Simulation summary

formula & space group & case & method & remark & result \\
\hline
MgCeSn₂ & I4̄2m & (100) surface plane, 8.2 Å film & MACE-MPA-0 (machine-learned potential) & - & surface energy per unit area 0.64 J m-2 \\
YBiO2I2 & - & Se substituting for I (next to 1 Bi, 4 I, 4 O and 4 Y) in a sheet, 1 in 8 & r²SCAN+D3(BJ) & doubtful & valence band maximum below the vacuum level 6.47 eV \\